DFT results

Task: estimate the PBE result for TiSiC<sub>2</sub> (P3m1, trigonal) (-1% biaxial strain in the (0001) plane) (remark: doubtful).
Answer: ε<sub>s</sub> 23.1

Task: estimate the PBEsol result for In<sub>2</sub>Ga<sub>2</sub>P<sub>3</sub>As (Pm, monoclinic) (on the lattice of In2Al2P3As).
Answer: ⟨d<sub>NN</sub>⟩ 2.430 angstrom and average distance from the Ga site to its 4 nearest neighbors 2.428 angstrom